First-principles data

Task: estimate the r²SCAN result for Si-for-Ti substitutional defect at the coincidence heterointerface between C54 TiSi₂(001) and N-terminated wurtzite AlN(0001̄) (one antisite defect in every 0.79 nm², 4:9 surface cells coincident, 0.1° twist, AlN lattice strained by 2.5% and 1.9%, axes ordered from a (shortest) to c (longest)) (remark: not checked against measurements; an idealized interface, with no sites tried inside the AlN; the fracture surfaces are metastable; may depend strongly on the coverage; the conductor would break within itself first; includes a transfer of charge that parted faces wouldn't have).
Answer: free-surface segregation energy from a substitutional site in bulk TiSi2 (negative if bound) (antisite atom on the AlN fracture surface) -6.86 eV